{"compound": "CuAu-ordered Al0.5Ga0.5As", "space_group": "P-4m2", "method": "HSE06@PBE", "calculated lowest direct band-gap energy E_dir [eV]": 1.577}
{"compound": "ordered Cd0.75Zn0.25Te", "space_group": "Pm", "method": "DFT-PBEsol", "mean atomic volume [Å^3/atom]": 32.7}
{"compound": "MgIn", "space_group": "P4/mmm", "system": "+1% biaxial strain in the (110) plane", "method": "revTPSS", "electronic density of states near the Fermi level (within about 0.2 eV) [states/eV per atom]": 0.396, "mean Fermi speed [10⁵ m/s]": 12.87, "elastic strain energy [meV per atom]": 1.047, "average in-plane stress (tensile positive) [GPa]": 0.963}
{"compound": "rhombohedral antimony triiodide", "system": "(0001) biaxial strain, ε = -0.5%", "lab value": "unstrained SbI3 (R-3): highest zone-centre phonon = 177 cm⁻¹ (powder, Au mode, dispersed in Nujol, infrared absorption)", "method": "PBE+D3(BJ)", "remark": "without LO-TO splitting", "highest Γ-point phonon frequency [cm^-1]": 165}
{"compound": "Ca3ZnF8", "space_group": "Cmmm", "system": "(100) biaxial strain, ε = -1.2%", "method": "DFT-PBE", "effective mass of electrons [m₀]": 0.61}
{"compound": "ordered Zr0.25Ti0.75S2", "space_group": "C222", "method": "DFT-r2SCAN", "electronic density of states near the Fermi level (within about 0.4 eV) [states/eV per atom]": 0.129}
{"compound": "cubic perovskite lanthanum cobaltite", "lab value": "LaCoO3 (phase not stated): saturation moment per atom = 0.14 μB (film, 10 K, epitaxially strained on LSAT(111))", "method": "LDA+U", "remark": "doubtful", "total magnetic moment per atom [μB/atom]": 0.00}
{"compound": "manganese selenide", "space_group": "P6_3/mmc", "system": "under 8 GPa pressure", "method": "DFT-PBEsol", "remark": "not the ground state; without LO-TO splitting", "highest Γ-point phonon frequency [cm^-1]": 241}
{"compound": "silica", "space_group": "P6_522", "lab value": "SiO2 (phase not stated): formation enthalpy = -911 kJ/mol", "method": "DFT-PBE", "enthalpy of formation [eV atom⁻¹]": -2.72}
{"compound": "ScVInC", "space_group": "P-6m2", "method": "DFT-PBE", "remark": "doubtful: it includes the strain energy of another functional's geometry", "enthalpy of formation [eV atom⁻¹]": -0.45}
{"compound": "ordered In0.625Ga0.375Te", "space_group": "C2", "system": "(100) biaxial strain, ε = -0.8%", "method": "DFT-PBEsol", "mean atomic volume [Å^3/atom]": 29.0}
{"compound": "ordered GeS0.2Se0.8", "space_group": "R-3m", "method": "DFT-PBE", "enthalpy of formation [eV atom⁻¹]": -0.25}
{"compound": "KVS2", "space_group": "R3m", "method": "DFT-PBEsol", "calculated band gap Eg [eV]": 0.00}
{"compound": "ordered InP0.5As0.5", "space_group": "Pm", "system": "Pm ordering, 44% unlike pairs", "method": "DFT-PBEsol", "unit cell dimension a [Å]": 7.309, "unit cell dimension b [Å]": 4.225, "unit cell dimension c [Å]": 10.34, "calculated density [g/cm^3]": 5.232, "average nearest-neighbor distance [Å]": 2.569, "β (conventional cell) [degrees]": 90.06}
{"compound": "SnWO5", "space_group": "Pmc2_1", "system": "+3% equibiaxial strain in (100), other strain components zero", "method": "DFT-HSE06", "calculated band gap Eg [eV]": 3.67}
{"compound": "Li23Gd6C", "space_group": "Fm-3m", "method": "PBE+U", "unit cell dimension a [Å]": 13.92}
{"compound": "ordered In0.5Ga0.5AlSe3", "space_group": "P-3m1", "method": "PBE+D3(BJ)", "mean atomic volume [Å^3/atom]": 23.6}
{"compound": "Cs2Pt3S2Se2", "space_group": "Fmm2", "system": "uniaxial strain ∥ [100]: +3%", "method": "DFT-PBEsol", "mean atomic volume [Å^3/atom]": 27.7}
{"compound": "VMn2Si", "space_group": "Fm-3m", "method": "DFT-PBEsol", "electronic density of states near the Fermi level (within about 0.2 eV) [states/eV per atom]": 0.715, "mean Fermi speed [10⁵ m/s]": 2.435, "spin polarization near EF [%]": -34.05, "max. atomic spin moment ms [μB]": 0.518}
{"compound": "ordered Sn0.5Si0.5O2", "space_group": "P-3m1", "method": "DFT-r2SCAN", "remark": "doubtful", "enthalpy of formation [eV atom⁻¹]": -2.02}
{"compound": "TiSiC2", "space_group": "P3m1", "system": "(0001) biaxial strain, ε = +2%", "method": "DFT-PBEsol", "min. optical phonon freq. at Γ (imag. as negative) [cm^-1]": 110.8, "mean high-frequency relative permittivity": 12.79, "n_avg (long-wavelength limit, mean over directions)": 3.576}
{"compound": "CuZn2O3", "space_group": "P3m1", "system": "P3m1 ordering, 17% unlike pairs", "method": "SevenNet-0 (machine-learned potential)", "enthalpy of formation [eV atom⁻¹]": -1.13}
{"compound": "InTaO2", "space_group": "R-3m", "system": "under 5 GPa pressure", "method": "PET-OMAD-S (machine-learned potential)", "mean atomic volume [Å^3/atom]": 13.9}
{"compound": "ordered AlP0.75Sb0.25", "space_group": "Amm2", "method": "DFT-r2SCAN", "calculated lowest direct band-gap energy E_dir [eV]": 0.815}